Computed values

Compound	Case	Theory	Remark	E$_a$ from the adsorbed reactant [eV]
the reaction SiF2CH3* → SiFCH3* + F* on Si-terminated HfSi(210) (axes b < c < a)	-	rev-vdW-DF2	this method missed its lab check	0.21
the reaction Rh(hfac)(CO)* → Rh(CO)* + hfac* on Rh(100)	hfac: hexafluoroacetylacetonate	optB88-vdW//rev-vdW-DF2	the same calculation in rev-vdW-DF2 missed its lab check	1.17
the reaction Ir(CH2CHCH2)(CO)3* → Ir(CO)3* + CH2CHCH2* on Ir(111) precovered with 7.4 O per nm²	1.61 nm² cell	rev-vdW-DF2	this method missed its lab check on clean surfaces' barriers; a ligand is bound by another atom than usual; an adsorbed state may be short-lived; the barrier may be far too high, as the path may not begin at the reactant's lowest pose; a lower path, on which other bonds change too, may exist	1.61
the reaction Pt(CH3)3(Cp)* → Pt(cyclo[CCHCHCHCH])(CH3)3* + H* on Si-terminated PtSi(011) (axes b < a < c) precovered with 17.7 Pt per nm²	1.58 nm² cell	RPBE//rev-vdW-DF2	an adsorbed state may be short-lived; the surface itself rearranges	0.96